Computed values

Task: estimate the r2SCAN meta-GGA result for Fe5Si3 (P63/mcm).
Answer: crystallographic density D_x 6.61 g/cm3, energy relative to the most stable decomposition products 6 meV atom⁻¹, atomization energy per atom 4.91 eV/atom and electronic density of states at the Fermi level N(E_F) 0.55 per eV per atom
In experiments on Fe5Si3 (P63/mcm), the density is 6.474 g/cm³ (X-ray).

Task: estimate the r2SCAN meta-GGA result for Ti9C2O4 (P-3c1).
Answer: formation enthalpy -1.81 eV/atom

Task: estimate the the study of doping limits (r2SCAN, against HSE06's band edges) result for Sr6Ge2OS (P21/c).
Answer: E_pin(p-type) − E_VBM 0.38 eV and CBM energy minus n-type Fermi-level pinning energy -0.55 eV

Task: estimate the HSE06 hybrid DFT result for K6NaCu7Te7 (P63/m).
Answer: computed E_gap 1.69 eV